Simulation summary

- Pt at an W site in a-Ta40W35Si25, arithmetic mean over sites: PBEsol on r²SCAN geometries (remark: not checked against measurements; a learned potential made the glass; only 2 sites gave a value) substitution energy (against bulk Pt and bulk W) -1.15 eV
- CH2CHCH2* → CH2CHCH* + H* on Pt(111): rev-vdW-DF2 C-H distance in the transition state (breaking bond) 1.55 Å, magnitude of the transition state's imaginary frequency (rigid slab) 779 cm-1, net Bader charge on the adsorbate in the transition state 0.06 e, zero-point correction to the forward barrier -0.14 eV
- amorphous indium-zinc oxide (1:1 In:Zn), O atom (bonded to 2 In and 2 Zn at 1.90 to 2.31 Å), melt-quench model no. 5, without defects: LAK on r²SCAN geometries (remark: such values missed their lab check; a learned potential made the glass) quadrupole coupling C_Q of ¹⁷O 1.41 MHz
- NiCl2(ad) → NiCl(ad) + Cl(ad) on Ni-terminated δ-Ni2Si(100) (axis lengths b < a < c) with Ni precoverage 22.9 nm⁻², periodic surface cell of 1.05 square nanometres: r²SCAN+rVV10//rev-vdW-DF2 (remark: the same calculation in rev-vdW-DF2 missed its lab check on clean surfaces' barriers; may include the slab's own magnetism; no saddle was found on the path) energy of the proposed path's top above the separately adsorbed products 0.10 eV, energy of the proposed path's top relative to the gas-phase reactant -4.39 eV, energy of the proposed path's top less that on the clean surface, both relative to the gas -0.93 eV
- reaction Ir(hfac)(CO)2* → Ir(hfac)(CO)* + CO* on Ir(111) precovered with 4.3 C2H5 per nm², 1.61 nm² cell, hfac: hexafluoroacetylacetonate: harmonic transition-state theory on r²SCAN+rVV10//rev-vdW-DF2 (remark: the same calculation in rev-vdW-DF2 missed its lab check on clean surfaces' barriers; any barrier to entering the layer is left out; may be too fast, as any rise to the separated fragments isn't counted) log10 of the reaction probability per collision from the gas (300 °C, if the layer doesn't block it) 0.0
- oxidation of the Si-Si bond in the silicon cluster model SiH(SiH3)F-SiH3 by aqueous H2O2/HF, microsolvated by 3 additional waters, 1 M etchant with its components preassociated, oxidation via a stepwise route: PBE0-D3(BJ)/SMD//B3LYP-D4 (remark: this method missed its lab check) Gibbs energy of the intermediate relative to the separated reactants (adduct, 25 °C) 42.6 kJ/mol, Gibbs energy of the second transition state relative to the separated reactants (2 Si-O bonds form, Si-Si breaks and O-O breaks, 25 °C) 73.8 kJ/mol, Gibbs energy of the product complex relative to the separated reactants (25 °C) -485.7 kJ/mol
- Ta2N [P-31m], Ar migration by the interstitial mechanism, in the fastest direction, within the (001) plane: RPBE + harmonic transition-state theory on rescaled r²SCAN geometries and vibrations (remark: not checked against measurements; the lowest interstitial has a host atom off its site, which may take a high barrier to reach; in the undisturbed crystal it would dissolve less, bind to vacancies more strongly and perhaps move faster; the small cell strains the saddle, raising its energy; most of the impurity would be trapped at vacancies, so a measured diffusivity would be lower) log10 of the diffusivity in m²/s (100 °C) -18.6, log10 of the diffusivity in m²/s (400 °C) -13.5, log10 of the diffusivity in m²/s (800 °C) -11.1, activation energy of diffusion (Arrhenius slope at 400 °C) 0.85 eV, log10 of the diffusion prefactor D0 in m²/s (400 °C) -7.2
- one Si atom on an unsupported h-BN monolayer with a 21.8° misorientation tilt boundary of five- and seven-membered rings bearing B–B bonds, after relaxation the defect differs on its two sides, one called upper: r²SCAN+rVV10 (remark: r2SCAN+rVV10 missed the one such barrier measured; bonds of the sheet break open; the atom probably desorbs more easily than it passes) barrier to pass through the sheet from where it lands (from above) 2.16 eV, barrier to pass through the sheet from where it lands (from below) 2.08 eV
- amorphous In-Ga-Zn oxide (In:Ga:Zn = 5:1:6), In atom (bonded to 5 O at 2.06 to 2.23 Å), defect-free, quenched sample 7: LAK on r²SCAN geometries (remark: such values missed their lab check, which had only other elements; a learned potential made the glass) quadrupole coupling C_Q of ¹¹⁵In -143 MHz
- hydroxylated m-HfO2(-111) surface (OH coverage: 2.3 nm⁻² terminal, 2.3 nm⁻² bridging), band of the Hf-O stretch of OH bonded to Hf (mixed with the torsion of OH bonded to Hf; 3 modes per cell) at the reacting site before the step O-H* + HfI4 → O-HfI3* + HI, slab model with a cell area of 1.3 nm²: rev-vdW-DF2 mean length of the stretching bonds 2.050 Å
- reaction Ni(CO)* → Ni* + CO* on Si-terminated NiSi2(111) precovered with 10.4 Si per nm², periodic surface cell of 1.15 square nanometres: r²SCAN+rVV10//rev-vdW-DF2 (remark: this method puts whole depositions too far uphill) reaction energy (each species adsorbed separately) 1.21 eV
- amorphous indium-zinc oxide (1:3 In:Zn), O atom (bonded to 1 In and 3 Zn; 3.87 Å from the defect) at interstitial H (charge -1; as H on metal; nearest metals Zn at 1.6 Å, Zn at 1.7 Å, Zn at 2.7 Å, In at 2.9 Å and Zn at 3.2 Å): LAK on r²SCAN geometries (remark: such values missed their lab check; a learned potential made the glass; usually not the lowest form at this charge; includes a lasting rearrangement of the glass) quadrupole coupling C_Q of ¹⁷O 2.73 MHz
- nitrided SiO2 layer on the basal faces of 4H-SiC, C atom (bonded to 4 Si at 1.87 to 1.90 Å; 2.4 Å from the defect's centre; 3.3 Å into the 4H-SiC from the interface at the C face (000-1) of 4H-SiC) at interstitial H (charge 0; spin moment 1 μB; 2.1 Å into the 4H-SiC from the interface at the C face (000-1) of 4H-SiC) in a stack: PBEsol ΔSCF on HSE06 geometries (remark: atoms' shifts narrowly missed their lab check; one small model of the interface) initial-state part of the C 1s shift (relative to the same atom without the defect) -0.24 eV, final-state (screening) part of the C 1s shift (relative to the same atom without the defect) 0.03 eV
- 4H-SiC [P6_3mc, No. 186], O_i-Si_C complex, 4H polytype, 0 charge state, C site with 4 Si neighbors at 1.89 Å: r²SCAN (remark: such values missed their lab check) initial-state C 1s binding-energy shift from the perfect crystal (one atom 2.8 Å from the defect's centre) -0.06 eV, initial-state C 1s binding-energy shift from the perfect crystal (one atom 2.9 Å from the defect's centre) 0.06 eV, initial-state C 1s binding-energy shift from the perfect crystal (one atom 3.0 Å from the defect's centre, the lower in value of 2 sorts there) -0.45 eV, initial-state C 1s binding-energy shift from the perfect crystal (one atom 3.0 Å from the defect's centre, the higher in value of 2 sorts there) -0.14 eV, initial-state C 1s binding-energy shift from the perfect crystal (one atom 3.1 Å from the defect's centre) 0.23 eV, initial-state C 1s binding-energy shift from the perfect crystal (one atom 3.3 Å from the defect's centre) -0.25 eV
- clean m-ZrO2(-111), I atom (in I3Ti; bonded to Ti, and to 2 Zr of the surface) of reacted TiI4 (split into I3Ti (on O and Zr) and I (on Zr)), θ = 0.75 nm⁻²: HSE06 ΔSCF on r²SCAN+rVV10 geometries (remark: its lab check passed, but had no case like this; other products may be lower) core-level I 3d5/2 binding energy (from the vacuum level of the adsorbate-free surface, calibrated to one measured line) 624.62 eV
- amorphous indium-gallium oxide (2:1 In:Ga), O atom (bonded to 3 In and 1 Ga; 3.51 Å from the defect) at interstitial H (charge +1; as a hydroxyl; nearest metals In at 2.5 Å, In at 2.5 Å, In at 2.6 Å, In at 2.9 Å and Ga at 3.0 Å): r²SCAN (remark: not checked against measurements; a learned potential made the glass; without the cell's charged background, about 0.2 eV higher per unit of positive charge; with the core hole its sign may differ) initial-state O 1s binding-energy shift (relative to its element's mean in the defect-free film) 0.27 eV, initial-state O 1s binding-energy shift (relative to the same atom without the defect) 0.00 eV
- HfZrO4 [Pc, No. 7], Ta_Hf-La_Zr complex, polar orthorhombic phase, Hf and Zr in alternate (001) planes, charge +1, spin 1/2, about C1 symmetry, nucleus: O with 1 O at 2.07 Å, 2 Hf at 2.20 to 2.33 Å and 2 Zr at 2.22 to 2.27 Å, 2.07 Å from the atom with the most spin: HSE06 (remark: a lower, rearranged state exists) principal ¹⁷O hyperfine value (smallest in size) -6.53 MHz, principal ¹⁷O hyperfine value (middle in size) -6.96 MHz, principal ¹⁷O hyperfine value (largest in size) -204 MHz, core-polarization part of the isotropic ¹⁷O hyperfine coupling 56.3 MHz
- the reaction Rh(Me-amd)(CO)2* → Rh(Me-amd)(CO)* + CO* on Rh(111) precovered with 5.1 C2H5 per nm², 1.57 nm² cell, Me-amd: N,N'-dimethylacetamidinate: RPBE//rev-vdW-DF2 energy of the transition state less that on the clean surface, both relative to the gas 2.39 eV
- Al substituting for Hf at the 180° domain wall on (010) in ferroelectric orthorhombic (Pca2_1) HfO2, tetragonal pattern kept, polar layers in register, -1% biaxial strain across the polar axis, charge -1, defect at (0, 0, 0) of the non-polar parent cell, one defect per 53 Å² of wall, wall moving with O staying in its cation tetrahedron: HSE06 on r²SCAN+rVV10 geometries (remark: not checked against measurements) barrier for the same area of wall without the defect 0.193 eV
- W [Im-3m, No. 229], Ar trapped at a vacancy, Ar with 14 W in its coordination shell, energy to create the vacancy included, uptake from Ar gas: r²SCAN (remark: not checked against measurements) solution energy (without zero-point energy) 10.04 eV, solution energy (with zero-point energy) 10.07 eV
- α-quartz SiO2, V_O-C_O complex, total spin moment of 2 μB in the 0 charge state and 1 μB in the -1 charge state: HSE06 (remark: the spin is unsure; such barriers missed their lab check, and real ones can be far lower) Marcus capture barrier (electron capture at charge 0) 1.10 eV, classical capture barrier from the configuration-coordinate curves (hole capture at charge -1) 2.42 eV, Marcus capture barrier (hole capture at charge -1) 2.14 eV
- amorphous gallium-zinc oxide (1:1 Ga:Zn), O atom (bonded to 2 Ga and 1 Zn at 1.83 to 1.91 Å), melt-quench model no. 7, without defects: r²SCAN with semicore states (remark: such values missed their lab check; a learned potential made the glass) quadrupole coupling C_Q of ¹⁷O 5.91 MHz
- 2H-MoTe2 [P63/mmc], Au on Mo's site: DD-RSH-CAM (remark: this charge state isn't settled) distance from the Au atom to its nearest neighbour, Te (charge -2) 2.64 Å, displacement of the Au atom from the lattice site (charge -2) 0.76 Å
- Cl_O defect in a-In-Ga-Zn-O with a cation ratio of In:Ga:Zn = 1:1:2, O site coordinated by two In (2.04, 2.17 Å) and two Zn (2.07, 2.10 Å) in the pristine host: HSE06 (relaxed in HSE06) (remark: a learned potential made the glass; not checked against measurements; one site in one model; includes a lasting rearrangement of the glass) Fermi level, counted upwards from the conduction band minimum, at which the ion takes two electrons and parts into a neutral O vacancy and a distant ion (charge +1) 0.58 eV
- Ge3N4 [P6_3/m, No. 176], β-Si3N4-type phase, (0001)[-12-10] slip system, shear with all other strains free to relax: r²SCAN shear modulus (at small strain) 72 GPa
- rutile TiO2, point defect Ag_Ti, charge -3, atom: Ti with 6 O at 1.85 to 2.02 Å, 2.9 Å from the defect: r²SCAN ΔSCF (remark: such values missed their lab check, which had only other elements; less sure, as charge may have moved towards the hole) core-level Ti 2p binding-energy shift (relative to the perfect crystal) -0.58 eV, final-state (screening) part of the Ti 2p shift (relative to the perfect crystal) -0.18 eV
- gas-phase dissociative ionization e⁻ + Pt(MeCp)Me2(NH2) → Pt(MeCp)Me2 + NH2⁺ + 2 e⁻: PBE0-D3(BJ)//ωB97X-D3(BJ) (remark: not checked against measurements) thermochemical threshold energy at 0 K 13.16 eV
- the gas-phase ligand exchange Ru(C2H5)Cp(CO)2 + SiH(CH3)3 → RuHCp(CO)2 + Si(CH2CH3)(CH3)3: PBE0-D3(BJ)//ωB97X-D3(BJ) (remark: not checked against measurements) reaction enthalpy at 298 K -68.6 kJ/mol
- reaction [TeO(OH)5]⁻(aq) + C4H6O6(aq) ⇌ [Te(C4H3O6)(OH)4]⁻(aq) + 2 H2O, ligand, in any protonation state: L-tartrate: ωB97M-V/C-PCM//B3LYP-D4 with no outer waters (remark: not checked against measurements, and ωB97M-V/SMD's mean absolute error on binding constants is 9.3 log units) log10 of the equilibrium constant at 25 °C 9.5
- Al(CH3)3Cl* → Al(CH3)3* + Cl* on Ru(0001): harmonic transition-state theory on rev-vdW-DF2 (remark: this method missed its lab check on barriers; a bond is so stretched that an adsorbate may be little more than its pieces; only an estimate, as no saddle converged) log10 of the forward rate constant in s⁻¹ (200 °C) 10.2, log10 of the forward rate constant in s⁻¹ (300 °C) 10.7, log10 of the forward rate constant in s⁻¹ (400 °C) 11.0
- zinc-blende GaAs, point defect Ta_Ga, charge +1, spin 1/2, about D2d symmetry, nucleus: As with 4 Ga at 2.44 to 2.46 Å, 6.2 Å from the atom with the most spin, mean of 8 alike: HSE06 quadrupole coupling eQVzz/h of ⁷⁵As 9.04 MHz, field-gradient asymmetry η 0.16, net spin on the atom (in its Voronoi cell) 0.002 electrons
- a-In–Ga–Zn–O with cation ratio In:Ga:Zn = 1:1:4, O atom (neighbours Ga at 1.81 Å (which has 4 O), Zn at 1.95 Å (4 O), Zn at 1.95 Å (4 O)), melt-quench model no. 5, without defects: r²SCAN (remark: not checked against measurements; a learned potential made the glass) initial-state O 1s binding-energy shift (relative to its element's mean in the defect-free film) -0.44 eV